With SevenNet-l3i5 (machine-learned potential), we obtain for Ti3VMo4Pd4 [Pmm2] an energy relative to the I4mm order of 1.177 meV/atom. Calculations on K4Ca4AsP3 [Pmm2] with r2SCAN yield an energy relative to the I4mm order of 0.088 meV/atom.